C1 O1 Ti2 (R-3m, #166) by RPBE (remark: doubtful: it includes the strain energy of another functional's geometry) => formation energy -1.74 eV/atom
MgRuSn4 (I4/mcm), Zn substituting for Mg, 1 in 4 by PET-MAD-S 1.6 (machine-learned potential) => substitution energy 0.71 eV
wurtzite AlAs (P63mc), (10-10) surface, 17.4 Å film by SevenNet-0+D3(BJ) (machine-learned potential) => surface energy 0.77 J/m2
Ge3 Hf3 N8 (Imm2, #44) by HSE06@PBE => computed widest gap near the Fermi level 1.813 eV, computed gap between filled and empty levels 1.813 eV
Co1 Mo1 Si1 (F-43m, #216), (110) surface, film 7.8 angstroms in thickness by DFT-PBE => surface energy 1.84 J/m2
As6 Ga5 In1 (Cm, #8), (010) surface, film 12.4 angstroms in thickness by DFT-PBE => mean distance to the nearest neighbour 2.498 Å, distance between the film's outermost nuclei 11.15 Å, shortest distance between two atoms 2.467 Å
Te4 Ti1 Zr1 (P2/m, #10), 2D form, 2-layer slab by DFT-r2SCAN => work function 4.98 eV
Cd2SSe (Pmn21), (100) surface, 8.3 Å film by DFT (LDA) => mean distance to the nearest neighbour 2.479 Å, distance between the film's outermost nuclei 6.846 Å, shortest distance between two atoms 2.425 Å